Calculations on W on Si's site in Ti5Si3 (space group P63/mcm) (rich limits set by the pure elements or spontaneous vacancies, ignoring other compounds) with RPBE on r2SCAN geometries (remark: not checked against measurements) yield a solution energy (Ti-rich, W from bulk W) of 1.23 eV and a solution energy (Si-rich, W from bulk W) of 3.23 eV. With r2SCAN+rVV10, we obtain for one Kr atom in a-SiOCN (11 at.% H, Si40O40N18C10H14 supercell) (deepest energy well in a single cell, centered 2.8 Å from the closest atom of the undisturbed matrix, with a closest contact of 2.80 Å between Kr and H) (remark: not checked against measurements; the glass is a bond-switching model) a solution energy (from the free gas, negative if bound) of -0.33 eV and a zero-point correction to the solution energy of 0.01 eV. With optB86b-vdW on r2SCAN geometries, we obtain for Mn on Co's site in CoSi2 (space group Fm-3m) (remark: not checked against measurements) a solution energy (against bulk Mn and bulk Co) of 1.38 eV. Calculations on the bound P–vacancy pair, with the vacancy on the Si site, in nickel monosilicide (space group Pnma, #62) (P coordination: 6 Ni + 2 Si, incl. E_f of the Si vacancy, μ_P from P2(g), μ_Si from elemental Si) with r2SCAN+rVV10 on rescaled r2SCAN geometries (remark: not checked against measurements) yield a solution energy (without zero-point energy) of -0.97 eV and a solution energy (with zero-point energy from r2SCAN) of -0.93 eV.